Computed values

| compound | symmetry | method | calculated Eg^dir [eV] |
|---|---|---|---|
| monoclinic TiHf2O6 | P2_1/c | HSE | 4.91 |
| Ge2O3 | R-3 | HSE | 4.53 |